Calculated properties

| Formula | Case | Theory | Remark | Bulk energy of the parent phase with respect to monoclinic P21/c bulk [meV per cation] |
|---|---|---|---|---|
| unsupported (001) nanosheet comprising 6 cationic layers of orthorhombic Pca21-ZrO2 | polar axis: c, cell area: 27 Å², NH3 uptake: 1 per face per cell, face labels: as-cut polarization | r²SCAN+rVV10 | not checked against measurements | 34.8 |
| unsupported (100) nanosheet comprising 3 cationic layers of orthorhombic Pca21-HfO2 | uncapped clean surfaces, c-axis polar | one-shot HSE06 on r²SCAN+rVV10 orbitals and geometries | not checked against measurements | 71.9 |
| unsupported (011) nanosheet comprising 8 cationic layers of orthorhombic Pca21-Hf0.5Zr0.5O2 | 4 H2O adsorbed for every 37 Å² of each face, alternately stacked Hf and Zr planes, polar direction parallel to c | PBEsol on r²SCAN+rVV10 geometries | not checked against measurements | 55.2 |